{"formula": "Sr2CaRuO6", "sg": "Fm-3m", "xc": "PBEsol", "remark": "not the ground state", "cell volume per atom [Å³ per atom]": 14}
{"formula": "SrRhNiSb2", "sg": "#129", "case": "(1 0 0) facet, t_film = 8.9 Å", "xc": "r²SCAN", "specific surface energy [J m⁻²]": 0.8}